Calculations on a carbon–zinc defect pair (C_N–Zn_Al) in wurtzite aluminum nitride in P6₃mc, #186 (energetically preferred configuration in each charge state) with HSE06 hybrid DFT (remark: the pair may not be bound; not checked against measurements) yield a relaxation volume (charge -2, Fermi level at the valence band top) of 8.9 Å³, a relaxation volume (charge -2, Fermi level at the conduction band bottom) of -5.1 Å³, a slope of the formation energy with tensile biaxial strain in the (001) plane (charge -2, Fermi level at the valence band top) of -421 meV/% and a slope of the formation energy with tensile strain under uniaxial stress along [100] (charge -2, Fermi level at the valence band top) of -149 meV/%.

Calculations on an O atom (bonded to 3 Ga; 3.44 Å from the defect) at an O vacancy (charge 0; the missing O was bonded to 3 Ga; nearest metals Ga at 1.6 Å, Ga at 1.8 Å, Ga at 2.1 Å, Ga at 3.1 Å and Ga at 3.3 Å) in amorphous-phase Ga₂O₃ with r2SCAN meta-GGA (remark: such values missed their lab check; a learned potential made the glass) yield a quadrupole coupling C_Q of ¹⁷O of 6.20 MHz and a field-gradient asymmetry η of 0.33.

Calculations on the decomposition step of surface-bound cyclic C(CH₂O)CHCHCHCH to cyclic C(CH₂)CHCHCHCH plus adsorbed O on Rh(100) with harmonic transition-state theory on RPBE//rev-vdW-DF2 yield a log10 of the forward rate constant in s⁻¹ (200 °C) of 4.3, a log10 of the forward rate constant in s⁻¹ (300 °C) of 5.9, a log10 of the forward rate constant in s⁻¹ (400 °C) of 7.1 and a log10 of the backward rate constant in s⁻¹ (300 °C, per site at unit coverages) of 1.9.

With r2SCAN+rVV10, we obtain for a C atom (bonded to H, O and C, and to O of the surface) of intact adsorbed butanal on OH-terminated m-ZrO₂(1̄11) (4.5 bridging OH nm⁻²) (0.75 nm⁻² coverage) (remark: a bond of the surface opens) a bond length C-H of 1.10 Å, a bond length C-O of 1.36 Å, a bond length C-C of 1.52 Å, a bond length C-O (to the surface) of 1.49 Å and a height above the adsorbate-free surface's top heavy atom of 1.3 Å.

With HSE06 ΔSCF on r2SCAN geometries, we obtain for an In atom (neighbours O at 2.04, 2.08, 2.10 and 2.12 Å; nearest metal Zn at 3.16 Å; 3.95 Å from the defect) at an O vacancy (charge +2; the missing O was bonded to 3 Ga; nearest metals Ga at 1.6 Å, Ga at 2.1 Å, Ga at 2.7 Å, Ga at 2.7 Å and In at 3.2 Å) in InGaZnO₄ (amorphous, quench rate = 3 K/ps) (remark: not checked against measurements; a learned potential made the glass; includes a lasting rearrangement of the glass; without the cell's charged background, about 0.2 eV higher per unit of positive charge) a core-level In 3d binding-energy shift (relative to its element's mean in the defect-free film) of 0.33 eV.

With r2SCAN on PBEsol geometries, we obtain for randomly distributed Zr_Si substitutional defects in Zr₂Si (dizirconium silicide) in I4/mcm, #140 (19% of Si sites, equivalent to 6.2 per 100 total lattice sites) a density of states at the Fermi level of 0.62 states/(eV atom).

Calculations on Al adatom at a close-packed Nb(110) step with transition-state theory on PBEsol (remark: the same calculation in r2SCAN+rVV10 missed its lab check on barriers; the prefactor is assumed, and may be tenfold off) yield a rate per path of descending the step by exchange (25 °C) of 86000 s⁻¹, a rate per path of descending the step by exchange (100 °C) of 2.8e+06 s⁻¹, a rate per path of descending the step by exchange (250 °C) of 1.6e+08 s⁻¹ and a rate per path of descending the step by exchange (400 °C) of 1.4e+09 s⁻¹.

Calculations on a sulfur–vacancy defect pair (S_C–V_C) in 4H-silicon carbide (4H polytype, charge +2, on the C site with 4 Si at 1.89 Å and the C site with 4 Si at 1.88 to 1.90 Å, atom: Si with 2 C at 1.87 Å, 1 S at 2.39 Å and 1 Si at 2.42 Å, 1.6 Å from the defect) with r2SCAN meta-GGA yield a Bader charge of Si (ground state) of 1.57 e and a change in the Bader charge of Si (from the perfect crystal) of -1.16 e.

With r2SCAN+rVV10//rev-vdW-DF2, we obtain for SiFCH₃/Pt(111) (remark: the same calculation in rev-vdW-DF2 missed its lab check) a formation energy (against CH4(g), SiH4(g), HF(g) and H2(g)) of -3.42 eV.

With DFT (PBEsol), we obtain for the band of the antisymmetric Hf-N stretch of N bonded to two C and Hf (mixed with the rock of CH3 bonded to C; skeletal bend at N bonded to two C and Hf; one mode per cell) at the reacting site after the step Si-H* + Hf(NEt2)4 → Si-Hf(NEt2)3* + HNEt2 on H-saturated Si(100)-2×1 (two H per dimer, one on each Si) (supercell cross-section 1.2 nm²) (remark: not checked against measurements; the product may have lower forms) an infrared intensity (per cell, field normal to the surface) of 0.8 km/mol.

Calculations on interstitial H near the interface of Hf₀.₅Zr₀.₅O₂/SiO₂ on Si(001) (0.6 Å into the amorphous SiO2 from interface 2, the first interface of SiO2 with Hf0.5Zr0.5O2, bonded to 1 O at charge +1, bonded to 1 Hf at charge -1, Fermi level at the VBM of Si, against H2 molecules) with HISS (remark: one site in one model; the H stays a proton, with its electrons on the stack's own atoms; not checked against measurements) yield a formation energy (charge 0) of 1.03 eV.

With HSE06 on r2SCAN geometries, we obtain for a Zn atom (bonded to 4 O at 1.89 to 2.08 Å) (the higher in coupling of 2 such) in amorphous In-Zn oxide (In:Zn = 1:3) (defect-free, quenched sample 6) (remark: such values missed their lab check; a learned potential made the glass; the sign means little, as η is near 1) a quadrupole coupling C_Q of ⁶⁷Zn of -19.0 MHz.

With HSE06 on r2SCAN geometries, we obtain for an O atom (bonded to 1 In and 2 Ga at 1.88 to 2.06 Å) in a-In-Ga-O (cation ratio In:Ga = 1:5) (pristine, quenched model 7) (remark: such values missed their lab check; a learned potential made the glass) a quadrupole coupling C_Q of ¹⁷O of 6.56 MHz.

With r2SCAN meta-GGA, we obtain for an isolated 2.84 nm thick (101̄0) slab of Ni₂Al₃ in P3̄m1, #164 (25 atomic layers, Al-terminated on both sides, T = 300 K, transport along [12̄10]) (remark: not checked against measurements) a ballistic conductance per width (Fermi level shifted by -0.2 eV) of 19.9 G₀/nm, a ballistic conductance per width (Fermi level shifted by -0.1 eV) of 18.7 G₀/nm, a ballistic conductance per width (Fermi level shifted by +0.1 eV) of 19.2 G₀/nm and a ballistic conductance per width (Fermi level shifted by +0.2 eV) of 19.7 G₀/nm.

Calculations on the [33̄1] step on the (110) surface of WSi₂ (tungsten disilicide) ((5 4 3̄) vicinal of the C11b structure, unreconstructed, step height one layer, terraces 10.2 Å wide, Si average for CN = 8 (rc = 3.13 Å)) with DFT (PBEsol) yield an outward displacement from the bulk site (normal to the vicinal surface) of 0.02 Å and a mean change in its bond lengths from the bulk of -0.1 %.

With r2SCAN meta-GGA, we obtain for a pair of substitutional manganese (replacing cobalt) and interstitial oxygen atoms in Co (cobalt) in Fm3̄m, #225 (supercell with 108 lattice sites) (remark: not checked against measurements; r2SCAN overstates cobalt's moment; the functionals find different magnetic states; only an order of magnitude, with no vibrational entropy) a log10 of the equilibrium pairing constant (the pairs' concentration over the product of the lone atoms', all per host atom, in dilute solution at 100 °C) of 4.7 and a log10 of the equilibrium pairing constant (the pairs' concentration over the product of the lone atoms', all per host atom, in dilute solution at 400 °C) of 2.9.

With r2SCAN+rVV10, we obtain for a shorted FeCAP made of (111)-oriented Pca21 Hf₀.₅Zr₀.₅O₂ and Ru(0001) electrodes (6 cation planes thick, ordered alloy, hcp Ru strained to fit the film, abrupt single-domain model, polarization counted from cubic fluorite, with Zn in place of all the outermost cations and 1 O removed for each outermost cation at its top interface, at the top electrode) (remark: this method missed its lab check; includes any change in the interface's bonding) a change in the electron barrier on polarization switching (pointing away from the electrode minus toward it) of 0.35 eV and an effective screening length of 0.050 Å.

Calculations on GaSb (space group F-43m) doped with 5.5×10²⁰ cm⁻³ C occupying 3.12% of the Ga sublattice (periodic dopants (q = 0), undoped r2SCAN+rVV10 cell) with r2SCAN meta-GGA (remark: not checked against measurements) yield a theoretical change in the band gap from the dopants' lattice strain alone of 0.095 eV.

Calculations on chromium on the titanium site (Cr_Ti) in rutile titanium dioxide in P4₂/mnm, #136 (total spin moment of 1 μB in the +1 charge state and 2 μB in the 0 charge state) with HSE06 hybrid DFT (remark: depends on the cell's size) yield a transition level above valence band (+1/0) of 0.78 eV and a transition level below conduction band (+1/0) of 2.64 eV.

With binary-encounter-Bethe (BEB) theory on G0W0 levels//ωB97X-D3(BJ), we obtain for gaseous RhOCl2 (name: dichlorooxorhodium) (remark: not checked against measurements) a total electron-impact ionization cross section at 12 eV of 0.226 Å², a total electron-impact ionization cross section at 15 eV of 1.66 Å², a total electron-impact ionization cross section at 20 eV of 4.64 Å², a total electron-impact ionization cross section at 30 eV of 8.71 Å², a total electron-impact ionization cross section at 50 eV of 12.2 Å² and a total electron-impact ionization cross section at 70 eV of 13.0 Å².

Calculations on an O atom (bonded to 3 Al at 1.78 to 2.05 Å; 2.3 Å from the defect's centre; 3.4 Å into the amorphous Al2O3 from the interface at the Ga face (0001) of Al0.25Ga0.75N) at an O vacancy (charge 0; 2.7 Å into the amorphous Al2O3 from the interface at the Ga face (0001) of Al0.25Ga0.75N) in a stack of Al2O3 on Al0.25Ga0.75N(0001) with r2SCAN ΔSCF on HSE06 geometries (remark: atoms' shifts narrowly missed their lab check; one small model of the interface; the glass has partly ordered; atoms move off their sites) yield a core-level O 1s binding-energy shift (relative to the mean line inside the amorphous Al2O3 without the defect) of -0.50 eV.

With HISS, we obtain for a substitutional zirconium dopant (Zr_C) in diamond (carbon) (total spin moment of 1 μB in the +1 charge state and 0 μB in the 0 charge state) (remark: this method missed its lab check) a transition level above valence band (+1/0) of 0.76 eV and a transition level below conduction band (+1/0) of 5.26 eV.

Calculations on the band of the antisymmetric C-H stretch of CH3 bonded to C (2 modes per cell) at the reacting site after the step N-H* + Si(nPr)(OMe)3 → N-Si(nPr)(OMe)2* + MeOH on (0001)-oriented β-Si₃N₄ with 6.0 NH₂ and 6.0 NH surface species per nm² (supercell cross-section 1.5 nm²) with DFT (PBEsol) (remark: the product may have lower forms) yield a mean length of the stretching bonds of 1.105 Å.

With harmonic transition-state theory on RPBE//rev-vdW-DF2, we obtain for the SiHOCH(CH₃)₂* fragmentation step giving CH₃CH(CH₃)O* + SiH* on a Ti₅Si₃(0001) slab with an Si/Ti mixed termination (remark: the program warned about an electronic state; the barrier may be too low, as DFT didn't follow the whole path) a log10 of the forward rate constant in s⁻¹ (200 °C) of 10.3, a log10 of the forward rate constant in s⁻¹ (300 °C) of 10.8, a log10 of the forward rate constant in s⁻¹ (400 °C) of 11.2 and a log10 of the backward rate constant in s⁻¹ (300 °C, per site at unit coverages) of 5.2.